Simulation summary

| Crystal | Space group | Theory | Mean distance from V to its 6 nearest neighbours [Å] |
|---|---|---|---|
| orthorhombic NbWVTiO₈ | Pmmm, orthorhombic | PBEsol | 1.963 |
| orthorhombic V₂HfC₃ | Immm, orthorhombic | PBEsol | 2.131 |
| orthorhombic WNbVTaO₈ | Imm2, orthorhombic | PBEsol | 1.944 |
| orthorhombic Ti₂VTaO₈ | Immm, orthorhombic | PBE | 2.004 |
| monoclinic VP₂O₇ | P2₁, monoclinic | PBE | 1.933 |
| orthorhombic V₂ZrC₃ | Immm, orthorhombic | PBEsol | 2.133 |